Computed values

Task: estimate the TASK on r2SCAN geometries result for P-4m2 Si<sub>3</sub>Ge with 7.5×10²⁰ Tl atoms/cm³ occupying 2.08% of the Si positions (ordered alloy host, neutral periodic dopants, site surrounded by 2 Si and 2 Ge, undoped r2SCAN lattice kept, Wyckoff site symmetry mm2, no SOC) (remark: not checked against measurements; another form is close in energy, and other methods may prefer it).
Answer: number of free holes per dopant atom 1

Task: estimate the LAK on r2SCAN geometries result for crystalline SiGe (F-43m) containing 6.25 Mg_Ge impurities per hundred Ge sites (1.5×10²¹ cm⁻³) (ordered alloy, neutral dopants in a periodic supercell, undoped r2SCAN lattice parameters, without SOC) (remark: not checked against measurements; one dopant per cell can't show mixed charge states).
Answer: number of free holes per dopant atom 2

Task: estimate the r2SCAN on r2SCAN+rVV10 geometries result for Sb-doped 2H-WS<sub>2</sub> (P63/mmc) with 2.08% of S sites substituted (7.7×10²⁰ cm⁻³) (layered bulk, neutral dopants in a periodic supercell, undoped r2SCAN+rVV10 lattice parameters, without SOC) (remark: not checked against measurements).
Answer: number of free holes per dopant atom 1

Task: estimate the LAK on r2SCAN+rVV10 geometries result for Zr-doped 2H-MoSe<sub>2</sub> (P63/mmc) with 4.17% of Mo sites substituted (6.7×10²⁰ cm⁻³) (layered bulk, neutral dopants in a periodic supercell, undoped r2SCAN+rVV10 lattice parameters, without SOC) (remark: not checked against measurements; one dopant per cell can't show mixed charge states).
Answer: number of free holes per dopant atom 2

Task: estimate the TASK on r2SCAN geometries result for AlAs:Be (F-43m, N_Be = 6.8×10²⁰ cm⁻³, 3.12% of Al sites) (periodic dopants in the neutral charge state, lattice vectors of the r2SCAN-relaxed undoped host, spin-orbit effects omitted) (remark: not checked against measurements).
Answer: number of free holes per dopant atom 1

Q: What does r2SCAN give for GaP:Si (F-43m, N_Si = 7.7×10²⁰ cm⁻³, 3.12% of P sites) (periodic dopants in the neutral charge state, lattice vectors of the r2SCAN-relaxed undoped host, spin-orbit effects omitted) (remark: not checked against measurements)?
A: The number of free holes per dopant atom is 1.